DFT results

Q: What does HSE06 on r2SCAN geometries give for an O atom (bonded to 2 In and 1 Ga; 2.93 Å from the defect) at an O vacancy (charge 0; the missing O was bonded to 3 In and 1 Zn; nearest metals In at 1.3 Å, In at 2.1 Å, Zn at 2.2 Å, In at 2.9 Å and Ga at 3.0 Å) in amorphous InGaZnO4 (remark: such values missed their lab check; a learned potential made the glass)?
A: The ¹⁷O quadrupole coupling C_Q (eQV_zz/h) is 5.41 MHz.